First-principles data

With r2SCAN, we obtain for VNi3 in P6_3/mmc a formation energy per atom of -0.20 eV/atom. Calculations on a neutral Y vacancy in Mg3Y3PdGa2 in P31m (27-atom cell) with LDA yield a density of states N(E) averaged over approximately E_F ± 0.4 eV of 0.790 states/eV per atom. Calculations on the (010) surface of Zr2Ti2C3 in C2/m (6.5 Å film) with r2SCAN yield a calculated band-gap energy of 0.00 eV. With r2SCAN, we obtain for Ga3P2As(010) surface in Cc (film thickness 17.5 Å) an ionisation energy of 5.38 eV. With PET-OMat-S (machine-learned potential), we obtain for SnPbSi4Ge6 in C2 a mean atomic volume of 24.6 Å^3/atom. Calculations on TiW2NbO8(010) surface in Imm2 (film thickness 3.4 Å) with MACE-MPA-0 (machine-learned potential) yield a surface energy γ of 0.83 J m⁻². Calculations on ordered ZnS0.25Te0.75 in I-42m with PBEsol (remark: doubtful) yield a direction-averaged optical dielectric constant of 8.435 and a directionally averaged long-wavelength refractive index of 2.904. With SG4, we obtain for substitutional Zn on the Al site (site 2 of 4) in ordered Ba0.25Ca0.75Al2 in Cm (1 out of 24) a density of states N(E) averaged over approximately E_F ± 0.4 eV of 0.522 states/eV per atom.